We ran PBEsol+DMFT on TiNb2Sn (space group Ama2) and found that its computed band-gap energy is 0.00 eV.
When SrRhGeSi2 (space group I4mm) is calculated with PET-OMat-S (machine-learned potential), the single-crystal elastic constant C44 is 44.91 GPa, the Poisson's ratio (Voigt–Reuss–Hill average) is 0.342, the polycrystalline P-wave velocity is 4.806 km/s, the polycrystalline shear wave velocity is 2.357 km/s and the elastic Debye temperature θ_D is 295.0 K.
When MgTiNi2 (space group Fm-3m) is calculated with r2SCAN, the electron mean free path at 300 K is 4.814 nm.
When HfGa2Al (space group I4/mmm) is calculated with HSE06 (remark: without LO-TO splitting), the ω_max(Γ) is 338 1/cm.
When RbInSe (space group P21/m) is calculated with WC, the mean atomic volume is 33.5 Å³ per atom.
We ran PBEsol on ZrTiVS6 (space group P3m1) and found that its net magnetic moment μ is 0.11 μ_B/atom.
When Li2CdI4 (space group P-42m) (biaxially strained by +2.4% in the (001) plane, cell otherwise fixed) is calculated with r²SCAN+D3(BJ)-ATM (remark: without LO-TO splitting), the ω_max(Γ) is 292 1/cm.
We ran r2SCAN on MgZn3Se2Te2 (space group P3m1) and found that its effective mass of electrons is 0.14 m0.
We ran LDA on Ta4ZnPd5 (space group Cmmm) (remark: doubtful: it includes the strain energy of another functional's geometry) and found that its formation enthalpy is -0.25 eV per atom.
We ran r2SCAN on TaSi (space group P213) and found that its DOS near E_F (about ±0.2 eV) is 0.287 states/eV per atom, its Hill shear modulus is 106.3 GPa, its VRH Young's modulus is 271.5 GPa, its single-crystal elastic constant C11 is 376.4 GPa, its single-crystal elastic constant C12 is 116.3 GPa and its single-crystal elastic constant C44 is 92.85 GPa.
We ran rVV10 on Sn2HfSiO6 (space group R3) (-2% biaxial strain in the (0001) plane) and found that its energy difference ΔE with respect to the unstrained lattice is 9.379 meV per atom and its ⟨σ_∥⟩ (tension positive) is -4.880 GPa.
We ran PBEsol on Th2N2Se (space group P-3m1) ([1-100] axis strained uniaxially by +2%) (remark: without LO-TO splitting) and found that its ω_max(Γ) is 488 1/cm.